Rb2I2Cl11F (P1), closely spaced dopants by PBE0 (remark: doubtful: the cells may differ in a second way, such as a distortion that only some of them made, so their differences needn't come from the stated change) -> theoretical largest energy gap near the Fermi level 3.167 eV, theoretical energy gap between occupied and unoccupied states 3.167 eV
Mg4La3Sc (P4/mmm), Li substituting for Mg (9-fold site), 25% Li by r2SCAN -> unit cell dimension a 3.859 angstrom, unit cell dimension c 15.51 angstrom, average distance from the dopant site to its 9 nearest neighbors 3.269 angstrom, change in average atomic volume -1.386 %
B2 InPd, Sn replacing Pd, 1/16 substitution by MS-B86bl -> electronic DOS in a window of about ±0.4 eV centered on the Fermi energy 0.331 states/eV per atom
GaInNAs (Cm), neutral O at an interstitial site, 32-atom simulation cell, with respect to the elemental phases by PBEsol -> ΔEf -1.7 eV